First-principles data

r²SCAN gives tantalum (Ta) in Im-3m (stretched along [100] with all other stress components relaxed to a constant 4 GPa hydrostatic pressure, stress and strain in excess of their hydrostatic values) a transverse strain perpendicular to the loading direction and to [010] at 15% tensile strain of -5.0 %, a transverse strain perpendicular to the loading direction and to [010] at 16.5% tensile strain of -5.4 %, a transverse strain perpendicular to the loading direction and to [010] at 17.5% tensile strain of -5.8 %, a transverse strain perpendicular to the loading direction and to [010] at 18.1% tensile strain of -6.0 %, a transverse strain perpendicular to the loading direction and to [010] at 18.8% tensile strain of -6.2 % and a transverse strain perpendicular to the loading direction and to [010] at 20% tensile strain of -6.7 %.

r²SCAN gives cobalt disilicide (CoSi2) in Fm-3m (fluorite phase, constant 2 GPa hydrostatic tensile prestress, uniaxial tension along [111] with all other stresses relaxed, stress and strain measured from the prestressed state) (remark: the structure may change to another form before the highest stress) a lateral strain in the [1-10] direction at 9.4% elongation of -2.8 %, a lateral strain in the [1-10] direction at 10% elongation of -3.0 %, a lateral strain in the [1-10] direction at 12.5% elongation of -3.5 %, a lateral strain in the [1-10] direction at 15% elongation of -3.9 %, a lateral strain in the [1-10] direction at 17.5% elongation of -4.2 % and a lateral strain in the [1-10] direction at 20% elongation of -4.5 %.

r²SCAN predicts that indium phosphide (InP) in F-43m (tensile loading in the [211] direction, uniaxial stress state) has a transverse strain perpendicular to the loading direction and to [01-1] at 15% tensile strain of -3.3 %, a transverse strain perpendicular to the loading direction and to [01-1] at 17.5% tensile strain of -3.8 %, a transverse strain perpendicular to the loading direction and to [01-1] at 20% tensile strain of -4.2 %, a transverse strain perpendicular to the loading direction and to [01-1] at 21.2% tensile strain of -4.5 % and a transverse strain perpendicular to the loading direction and to [01-1] at 22.5% tensile strain of -4.5 %.

r²SCAN gives aluminum nitride (AlN) in P6_3mc (B4 phase, fixed isotropic pressure 8 GPa, tensile axis [0001], all other stresses relaxed, hydrostatic state as the reference for stress and strain) a lateral strain in the [2-1-10] direction at 1% elongation of -0.2 %, a lateral strain in the [2-1-10] direction at 2.5% elongation of -0.5 %, a lateral strain in the [2-1-10] direction at 5% elongation of -0.9 %, a lateral strain in the [2-1-10] direction at 7.5% elongation of -1.2 %, a lateral strain in the [2-1-10] direction at 10% elongation of -1.5 % and a lateral strain in the [2-1-10] direction at 12.5% elongation of -1.6 %.